| Crystal | System | Theory | Remark | log10 of the reaction rate per bond in 1/s from the Eyring equation at 80 °C with the preassociated etchant complex at 1 M | log10 of the reaction rate per bond in 1/s from the Eyring equation at 160 °C with the preassociated etchant complex at 1 M |
|---|---|---|---|---|---|
| the aqueous cleavage of the Si-O bond of SiF3-OSi(OH)3 (a cluster model of SiO2) by H3PO4 with H3O⁺ | 3 further explicit waters, etchant at 1 mol/L, its parts already together, associative path | LC-ωPBE-D3(BJ)/SMD//B3LYP-D4 | this method missed its lab check; the change with temperature is unreliable | 2.3 | 2.0 |